Calculated properties

formula	symmetry	case	functional	remark	enthalpy of formation [eV/atom]	expt.
m-HfO2	-	-	SevenNet-l3i5+D3(BJ) (machine-learned potential)	-	-3.6	formation enthalpy -1144.7 kJ/mol, or -3.9547 eV/atom (monoclinic, 298 K)
PtAgCu3	#160	-	MACE-MPA-0 (machine-learned potential)	-	0.0	-
In2Ga2Al3P7	#119	-	GGA-PBEsol	-	-0.4	-
InBiOF5	#12	-	GGA-PBEsol	-	-2.0	-
Hf2TiSiO8	#119	-	RPBE	doubtful: it includes the strain energy of another functional's geometry	-2.9	-
VCrN2	#25	-	GGA-PBEsol	-	-1.1	-
VRh2As12	#15	-	GGA-PBE	-	-0.2	-
GaSc4Al2N7	#107	-	MS2	doubtful: it includes the strain energy of another functional's geometry	-1.5	-
HfZr3S2Se6	Pm	-	PET-MAD-S 1.6+D3(BJ) (machine-learned potential)	-	-1.6	-
MgLaLuO4	#107	-	GGA-PBE	doubtful: it includes the strain energy of another functional's geometry	-3.0	-
Sn2SSe2Te	P-3m1	-	PBE+D3(BJ)	-	-0.2	-
Ga2NP	#156	-	PBE+D3(BJ)	-	0.0	-
W2Sn2SeTe7	#6	-	PET-MAD-S 1.6 (machine-learned potential)	doubtful: it includes the strain energy of another functional's geometry	0.0	-
WReS2Te2	#6	-	r2SCAN+rVV10	doubtful: it includes the strain energy of another functional's geometry	-0.4	-
HfZr2GeO8	#38	-	r2SCAN meta-GGA	doubtful: it includes the strain energy of another functional's geometry	-3.1	-
Pb5S2Se2Te	I4mm	-	GGA-PBEsol	-	-0.5	-
Fe2Co2PdNi	#8	-	PET-OMat-S (machine-learned potential)	-	0.0	-
PbTi2SnO6	#225	-	MACE-MPA-0 (machine-learned potential)	-	-2.4	-
SiGe2P4	#11	-	rSCAN	doubtful: it includes the strain energy of another functional's geometry	0.2	-
BiF3	P63/mmc	-	GGA-PBE	-	-2.4	BiF3 (phase not stated): formation enthalpy -909.2 kJ/mol (298.15 K)
Ba2CrV2O9	#4	-	PBE+U	-	-2.7	-
Ca2Zn5O7	R3m	-	GGA-PBE	-	-1.8	-
Nb3CP2	#164	-	DFT-LDA	doubtful: it includes the strain energy of another functional's geometry	-0.6	-
double perovskite Ba2InTaO6	-	-	WC	doubtful: it includes the strain energy of another functional's geometry	-2.7	-
Al2NP	#46	-	r2SCAN+D3(BJ)	-	-0.8	-
Cd2SSe	#8	Cm ordering, 44% unlike pairs	r2SCAN meta-GGA	-	-0.8	-
NbW2Mo2Si10	Fmmm	-	GGA-PBEsol	-	-0.5	-
CdSnO2	#99	-	PBE+D3(BJ)	-	-1.0	-
Pt2In3Sn	#160	-	GGA-PBE	-	-0.5	-
YNi9In2	#127	-	GGA-PBE	-	-0.2	-
BaCaVO4	#107	-	GGA-PBEsol	-	-2.8	-
Hf2VSe6	P-3m1	-	rev-vdW-DF2	doubtful	-1.1	-